Computed values

1. beta-Ga2O3 (space group C2/m), W on Ga's site, charge +2, spin 1/2, on the Ga site with 6 O at a mean 2.00 Å, about Cs symmetry, nucleus: Ga with 6 O at 1.90 to 2.12 Å, 3.14 Å from the atom with the most spin, mean of 2 alike: HSE06 (remark: the isotropic part lacks core polarization) principal ⁶⁹Ga hyperfine value (smallest in size) 188 MHz, principal ⁶⁹Ga hyperfine value (middle in size) 188 MHz, principal ⁶⁹Ga hyperfine value (largest in size) 200 MHz
2. Si, Hf_Si, neutral, Hf relaxed off the site: r2SCAN + T-matrix (remark: not checked against measurements) resonant phonon-scattering frequency 1.2 THz
3. a-Si3N4 with an areal density of 4.3 per nm² for NH2 and 4.3 per nm² for NH, reaction N-H* + MoO2Cl2 → N-MoO2Cl* + HCl at a full inhibitor layer of benzenethiol (bound by PhSH + NH2* → C6H5S* + NH3; 3.4 per nm²), less one molecule per cell,, 1.16 nm² cell: HSE06-D3(BJ)//r2SCAN+rVV10 (remark: not checked against measurements; its edge-sharing tetrahedra may be unusually reactive; one patch of a glass that a learned potential made; other bonds change too; the slab has a lower form) reaction energy (from the separated reactants to the adsorbed products) -0.89 eV, reaction energy (from the separated reactants to the separated products) -0.12 eV
4. the transition state of the gas-phase silylation Rh(CH2CHCH2)3 + Si2H6 → Rh(CH2CHCH2)2(SiH3) + SiH3CH2CHCH2, singlet path: ωB97X-D3(BJ) magnitude of the imaginary frequency 134 cm-1, Rh-Si distance (additional bond between the two reactants) 2.66 Å, Rh-Si Mayer bond order (additional bond between the two reactants) 0.35, total Hirshfeld charge on the first reactant's atoms 0.14 e
5. a shorted capacitor of wurtzite GaN (0001) between Au(111) electrodes, 8 cation planes thick, fcc Au strained to fit the film, abrupt single-domain model, at the interface that the polarization points toward: r2SCAN+rVV10 (remark: not checked against measurements) distance from the film's outermost cations to the electrode's first plane 2.39 Å, buckling of the electrode's first plane 0.15 Å, Bader charge of the nearer half of the electrode -3.17 e/nm², mean Bader charge of the film's outermost N -1.57 e, greatest height of the film's N beyond its outermost cations -0.65 Å
6. clean Rh(111), S atom (bonded to C, and to Rh of the surface) of intact adsorbed COS, coverage 1.01 per nm²: PBEsol ΔSCF on r2SCAN+rVV10 geometries (remark: not checked against measurements; at best metastable, as a reacted form is lower) core-level S 2p3/2 binding-energy shift (relative to S bonded to C in gaseous COS, after adding the adsorbate-free surface's work function) -1.99 eV
7. gas-phase dissociative ionization e⁻ + TiCl(OEt) → Ti(OEt) + Cl⁺ + 2 e⁻: ωB97M-V//ωB97X-D3(BJ) (remark: not checked against measurements; a ground state's spin is unsure) thermochemical threshold energy at 0 K 18.27 eV
8. second transition state in the aqueous cleavage of the Si-N bond of Si(OSiH3)3-NHSiH3 (a cluster model of silicon oxynitride) by HF with H3O⁺, 3 further explicit waters, etchant at 1 mol/L, its parts already together, associative path; at this point: Si-N breaks: ωB97M-V/SMD//B3LYP-D4 Si-N Wiberg bond order (bond to the leaving group) 0.19, intrinsic atomic orbital charge on the central Si 1.94 e, intrinsic atomic orbital charge on the leaving N -0.97 e
9. fluorine segregated at the Mo(110)∥Ti(0001) coincidence interface, one solute atom per 1.05 nm², matched at 15:14 surface cells, rotated by 0.4°, Ti strained by 1.4% and -0.6%: RPBE (remark: the same calculation in r2SCAN missed its lab check; an idealized interface, with no sites tried inside the Ti; the partner has distorted; a lower, rearranged form isn't counted; the host has moments that may be an artifact) Rice-Wang change in the work of separation per solute atom (negative if embrittling) (solute on the Ti fracture surface) -2.11 eV
10. C-O bond scission in adsorbed CO to give C* + O* on Ni/Si-terminated NiSi(111): rev-vdW-DF2 (remark: this method missed its lab check) activation barrier from the adsorbed reactant 0.95 eV, energy of the transition state relative to the gas-phase reactant -0.06 eV
11. bare Ru(0001), reaction [C4H7O]* + Ru(EtCp)(dmpd) → dmpd* + [C4H7O]Ru(EtCp)* (Ru(EtCp)(dmpd) = (2,4-dimethylpentadienyl)(ethylcyclopentadienyl)ruthenium) at a full inhibitor layer of butanal (bound by butanal → C4H7O* + ½ H2; 3.8 per nm²), 1.57 nm² cell, gas at 10 Pa: transition-state theory on rev-vdW-DF2//r2SCAN+rVV10 (remark: not checked against measurements; from a constrained structure, not a true saddle; with estimated vibrations) log10 of the rate constant of the reaction from the adsorbed state in s⁻¹ (250 °C) -36.4
12. ZrB2 (space group P6/mmm, no. 191), diffusion of interstitial Cu: r2SCAN (remark: not checked against measurements; may not be converged with the cell's size) solution energy at the highest saddle (against bulk Cu) 9.09 eV
13. gas-phase reaction CH3CH2SH + Si(CH3)(OSiH3)3 → CH4 + Si(OSiH3)3(SCH2CH3), second reactant: a molecular model of a methyl; surface modeled: a low-k organosilicate: PW6B95-D3(BJ)//ωB97X-D3(BJ) (remark: not checked against measurements) activation enthalpy at 298 K (from separated reactants, singlet path) 216.7 kJ/mol
14. HfZrO4 (space group Pc), Cu on Hf's site, an ordered alloy, in its lowest form at each charge: HSE06 (remark: the supercell may bias an open shell's anisotropy; not checked against measurements) slope of the formation energy with tensile biaxial strain in the (001) plane (charge -1, Fermi level at the valence band top) 40 meV/%, slope of the formation energy with tensile strain under uniaxial stress along [100] (charge -1, Fermi level at the valence band top) 20 meV/%
15. H interstitial defect in a low-density amorphous InGaZnO4 network (5.53 g cm⁻³), 168-atom sample no. 6, Fermi level at the conduction band minimum, against ½H2: HSE06 (relaxed in HSE06) (remark: a learned potential made the glass; the activation energy is too high, to judge by measurements) lowest formation energy plus long-range migration barrier (charge +1) 0.54 eV
16. Ti_Pt defect 1.0 Å beneath the Si-terminated (011) surface of PtSi, axes b < a < c: BEEF-vdW on rescaled rev-vdW-DF2 geometries (remark: the same calculation in rev-vdW-DF2 missed its lab check on pure metals) substitution energy (Ti taken from solid Ti, Pt returned to solid Pt) 0.60 eV, segregation energy (from the like site 4.0 Å deep, negative if this site is favored) 0.34 eV
17. gas-phase bond fission of SiHClBr2 yielding SiHClBr + Br: r2SCAN-D4//ωB97X-D3(BJ) (remark: not checked against measurements) bond dissociation energy at 0 K 3.83 eV
18. a-In-Ga-O (cation ratio In:Ga = 3:1), In atom (neighbours O at 2.02, 2.11, 2.11 and 2.19 Å; nearest metal Ga at 3.07 Å; 2.5 Å from the defect) at an O vacancy (charge +2; the missing O was bonded to 3 In; nearest metals In at 2.3 Å, In at 2.5 Å, In at 2.6 Å, In at 2.6 Å and Ga at 3.5 Å): r2SCAN (remark: not checked against measurements; a learned potential made the glass; without the cell's charged background, about 0.2 eV higher per unit of positive charge; with the core hole its sign may differ) initial-state In 1s binding-energy shift (relative to its element's mean in the defect-free film) 0.43 eV, initial-state In 1s binding-energy shift (relative to the same atom without the defect) 0.46 eV
19. gas-phase dissociative ionization e⁻ + RhMe(CO)2 → RhMe(CO) + CO⁺ + 2 e⁻: ωB97M-V//ωB97X-D3(BJ) (remark: not checked against measurements) thermochemical threshold energy at 0 K 15.60 eV
20. cobalt-doped ZrO2 in the polar Pca2_1 phase, Co on 3.12% of cation sites with compensating V_O on 1.56% of O sites, stress-free, one quasi-random Zr31CoO63 cell, uniform polarization reversal with the polar and spacer layers swapping roles: PBEsol (remark: the same calculation in r2SCAN+rVV10 missed its lab check; real films switch at far lower fields) intrinsic coercive field from the path's steepest slope (forward) 8.9 MV/cm, intrinsic coercive field from the path's steepest slope (backward) 6.7 MV/cm
21. D022 Al3Ti(112) with a flat, clean surface, 110 Å² surface cell: LAK + Boltzmann transport (remark: the same calculation in r2SCAN missed its lab check on pure metals) diffuseness 1 - p of electron scattering (share of drift momentum lost, 0 if specular) 0.689, added resistivity times thickness per surface of a thick film (averaged over current directions) 17.42 μΩ cm nm, added resistivity times thickness per surface of a thick film (current along [11-1]) 18.42 μΩ cm nm, added resistivity times thickness per surface of a thick film (current along [1-10]) 16.35 μΩ cm nm, diffuseness 1 - p of electron scattering (share of drift momentum lost, 0 if specular) (before relaxation) 0.676, added resistivity times thickness per surface of a thick film (if it were fully diffuse) 25.27 μΩ cm nm
22. CH3NHCH adsorbed on Co(0001): optB88-vdW//rev-vdW-DF2 (remark: the same calculation in rev-vdW-DF2 missed its lab check) formation energy (against CH4(g), NH3(g) and H2(g)) 1.81 eV
23. reactant complex of the gas-phase ligand exchange Cu(iPr-amd) + SiH3N(CH3)2 → Cu(N(CH3)2) + SiH3N(C(CH3)(NCH(CH3)2))(CH(CH3)2), singlet; iPr-amd: N,N'-diisopropylacetamidinate: r2SCAN-D4//ωB97X-D3(BJ) (remark: not checked against measurements) enthalpy at 298 K relative to the separated reactants -140.7 kJ/mol
24. homogeneous gas reaction SiHCl3 + SiH2 → SiH3SiCl3 (bond insertion): transition-state theory with Eckart tunneling on ωB97M-V//ωB97X-D3(BJ) (remark: this method missed its lab check on rates; part of the path wasn't followed, so the barrier may be higher; overstated, as the saddle lies below the reactants; may be far slower at low pressure) log10 of the rate constant in cm³ molecule⁻¹ s⁻¹ (100 °C, high-pressure limit) -11.2, log10 of the rate constant in cm³ molecule⁻¹ s⁻¹ (200 °C, high-pressure limit) -11.6, log10 of the rate constant in cm³ molecule⁻¹ s⁻¹ (300 °C, high-pressure limit) -11.8, log10 of the rate constant in cm³ molecule⁻¹ s⁻¹ (400 °C, high-pressure limit) -12.0
25. dehydrated a-SiO2 (strained, exposed Si sites, 1.4 free OH nm⁻²), C atom (in C6H16HfN2; bonded to 3 H and N; C-N 1.44 Å) of reacted Hf(NEtMe)4 (split into C6H16HfN2 (on O and Si) and 2 × C3H8N (on Si)), coverage 0.69 per nm²: HSE06 ΔSCF on r2SCAN+rVV10 geometries (remark: not checked against measurements; one small patch, and a learned potential made the glass; the surface is metastable, as it has a lower form; other products may be lower) core-level C 1s binding-energy shift (relative to C bonded to 3 H and N in gaseous Hf(NEtMe)4) 0.56 eV
26. reaction MoOCl4(g) + 2 CH3CH2OH(g) → Mo(s) + 2 CH3CHO(g) + 1/2 O2(g) + 4 HCl(g): optB88-vdW//rev-vdW-DF2 (remark: this method missed its lab check, putting depositions too far uphill) electronic reaction energy 5.22 eV, reaction free energy with each gas at 1 bar (200 °C) 2.32 eV, reaction free energy with each gas at 1 bar (300 °C) 1.83 eV, reaction free energy with each gas at 1 bar (400 °C) 1.33 eV
27. aqueous-phase [Ru(C2H7O7P2)(H2O)5]2+, octahedral, doublet, ligand bound by 1 phosphoryl O, protonated at alcohol O and phosphoryl O ×3; ligand, in any protonation state: 1-hydroxyethane-1,1-diphosphonate: B3LYP-D4/C-PCM with no outer waters O-H bond length of the most positive H 0.975 Å, zero-point energy 652.4 kJ/mol, coordination number of Ru 6
28. ZnSe (space group F-43m), inclusion of four hexagonally stacked layers on (111), both faces together, repeated every 52 Å: TASK on r2SCAN geometries (remark: not checked against measurements; a shift away from the gap comes only from the repetition) computed band gap narrowing -0.007 eV, valence band edge relative to the perfect crystal's 0.011 eV, conduction band edge relative to the perfect crystal's 0.018 eV
29. zero-bias junction of FE Hf0.5Zr0.5O2(001) (Pca2_1) with Ta-terminated TaN(111) on both sides, 6 cation planes thick, ordered alloy, rock-salt TaN strained to fit the film, abrupt single-domain model, polarization counted from cubic fluorite, planes counted from the interface that the polarization points away from: r2SCAN+rVV10 (remark: not checked against measurements; an electrode reconstructed) mean cation Bader charge in cation plane 1 2.33 e, mean cation Bader charge in cation plane 2 2.66 e, mean cation Bader charge in cation plane 3 2.67 e, mean cation Bader charge in cation plane 4 2.67 e, mean cation Bader charge in cation plane 5 2.66 e, mean cation Bader charge in cation plane 6 2.15 e
30. vapor-phase conversion of WCl6 and SiH(CH3)3 into WHCl5 and SiCl(CH3)3 by exchange of ligands: ωB97M-V//ωB97X-D3(BJ) (remark: not checked against measurements) reaction enthalpy at 298 K -48.8 kJ/mol, Gibbs energy of reaction at 100 °C and 1 bar -60.8 kJ/mol, Gibbs energy of reaction at 200 °C and 1 bar -64.2 kJ/mol, Gibbs energy of reaction at 300 °C and 1 bar -67.5 kJ/mol, Gibbs energy of reaction at 400 °C and 1 bar -70.9 kJ/mol
31. the gas-phase reaction HfCl4(NH3) → HfCl4 + NH3: a collision-limit estimate on PBE0-D3(BJ) (remark: not checked against measurements) log10 of an upper bound on the high-pressure rate constant in s⁻¹ (200 °C) 6.7, log10 of an upper bound on the high-pressure rate constant in s⁻¹ (300 °C) 8.4, log10 of an upper bound on the high-pressure rate constant in s⁻¹ (400 °C) 9.7
32. Si–Cl cleavage of SiCl(OH)2-Cl by F⁻ (in water), 3 further explicit waters, etchant at 1 mol/L, associative path: ωB97M-V/C-PCM//B3LYP-D4 (remark: this method missed its lab check) Gibbs energy of the reactant complex relative to the separated reactants (25 °C) -6.9 kJ/mol, Gibbs energy of the first transition state relative to the separated reactants (Si-F forms, 25 °C) 19.9 kJ/mol, Gibbs energy of the intermediate relative to the separated reactants (adduct, 25 °C) -50.0 kJ/mol, Gibbs energy of the second transition state relative to the separated reactants (Si-Cl breaks, 25 °C) -47.2 kJ/mol, Gibbs energy of the product complex relative to the separated reactants (25 °C) -90.5 kJ/mol